Computed values

Task: estimate the HSE06 hybrid DFT result for tungsten substituting for boron in zinc-blende BP (F-43m) (neutral charge state with 1 unpaired electron) (remark: rough, as its electronic state depends on the k-points; the force constants are rough).
Answer: W self-force constant along the softest principal axis 30.0 eV/Å², intermediate principal value of the onsite force-constant tensor Φii of the tungsten atom 31.7 eV/Å² and on-site spring constant k_max of tungsten in the direction of greatest stiffness 31.7 eV/Å²